Computed values

InGaZnO₄ with an amorphous structure, O atom (bonded to 2 In and 2 Ga; 2.96 Å from the defect) at an O vacancy (charge 0; the missing O was bonded to 2 Ga and 1 Zn; nearest metals Ga at 1.6 Å, Zn at 1.6 Å, Ga at 1.7 Å, Zn at 3.1 Å and In at 3.3 Å); HSE06 on r²SCAN geometries (remark: such values missed their lab check; a learned potential made the glass); NQCC C_Q for ¹⁷O: 4.13 MHz